First-principles data

Within r2SCAN+SOC, Al₄InSb₂P₃ in Cm, #8 is found to have an energy of mixing ΔE_mix (reference states: InAl₄Sb₅ and InAl₄P₅, both in space group Cm) of 50.94 meV/atom.